DFT results

Crystal  Symmetry  System  Theory  Remark  Result
CoNi$_3$Mn$_4$  Im$\bar{3}$m  -  rMS-RPBEl  doubtful: it includes the strain energy of another functional's geometry  formation energy per atom -0.2 eV per atom
NbCo$_2$Te$_3$  P2$_1$/m  -  rVV10  -  density of states N(E) averaged over approximately E$_F$ ± 0.4 eV 0.771 states/eV per atom; G$_H$ 18.64 GPa; modulus of elasticity (Hill average) 48.19 GPa; largest on-site spin moment 1.247 μ_B; Hill-averaged Poisson ratio 0.292
VPd$_2$(100) slab  Immm  slab thickness = 4.0 Å  MEAM (force field)  -  surface energy per unit area 2.2 J/m^2
TiTaAl(10$\bar{1}$0) slab  P6$_3$/mmc  slab thickness = 11.8 Å  HSE06  -  density of states N(E) averaged over approximately E$_F$ ± 0.2 eV 0.496 states/eV per atom
Sc$_4$CuAg$_5$  Cmmm  -  PBEsol  -  formation energy per atom -0.3 eV per atom
Pt5TlAs  P4/mmm  neutral Tl vacancy, 28-atom cell, from the pure elements  LAK  doubtful: it includes the strain energy of another functional's geometry  formation energy 0.2 eV
monoclinic Cu$_2$SiS$_3$  -  point defect Sn$_{Si}$, sublattice concentration 1/6  r2SCAN  -  substitutional energy 0.9 eV
Mg$_2$In$_9$Bi  P4/mmm  point defect Cd$_{Mg}$, sublattice concentration 1/4  mBEEF  doubtful: it includes the strain energy of another functional's geometry  substitutional energy 0.4 eV
Bi$_4$Sb$_2$S$_2$Te$_7$  P1  sheet, 1-layer slab  HSE06+D3(BJ)  doubtful  electron affinity χ 4.6 eV
MgHgPbSiP$_4$  I$\bar{4}$  -  LDA  -  formation energy per atom -0.1 eV per atom
Fe$_2$ZrO$_5$  Cmcm  neutral point defect Zr$_{Fe}$, relative to the pure elements, supercell of 48 atoms  HSE06  doubtful: it includes the strain energy of another functional's geometry  formation energy -4.7 eV
chalcopyrite copper gallium selenide  I$\bar{4}$2d  point defect W$_{Ga}$, sublattice concentration 1/8  PBEsol  -  total magnetization of the cell 1.074 μ_B; largest on-site spin moment 0.596 μ_B
In$_2$Ga$_4$As$_3$Sb$_3$(10$\bar{1}$0) slab  P31m  slab thickness = 12.7 Å  PBEsol  -  electron affinity χ 4.1 eV
ScPdGa  Pnma  (001) surface, 7.5 Å film  LDA  doubtful: it includes the strain energy of another functional's geometry  surface energy per unit area 2.1 J/m^2
Pd$_2$AuAgSn$_4$(10$\bar{1}$0) slab  P$\bar{3}$m1  slab thickness = 10.8 Å  HSE06  -  workfunction 4.3 eV
Sc$_4$ZnC$_2$Bi(11$\bar{2}$0) slab  P$\bar{6}$m2  slab thickness = 5.0 Å  r2SCAN+rVV10  -  workfunction 3.5 eV